Calculated properties

| crystal | system | theory | recoil atom displacement after 37.33 fs [Å] | recoil atom displacement after 54.61 fs [Å] | recoil atom displacement after 80.36 fs [Å] | recoil atom displacement after 122.11 fs [Å] | recoil atom displacement after 181.28 fs [Å] | recoil atom displacement after 270.17 fs [Å] |
|---|---|---|---|---|---|---|---|---|
| Al2O3 | recoiling Al atom, corundum structure, bonded to 6 O, 190-atom cell at 0 K, kicked about 3° off [11-20], 29° from pointing at a bonded neighbour, on a line that passes 0.2 Å from the Al atom 4.8 Å ahead, one trajectory after a recoil of 42.8 eV | r²SCAN molecular dynamics | 2.44 | 2.55 | 2.66 | 3.02 | 2.42 | 2.84 |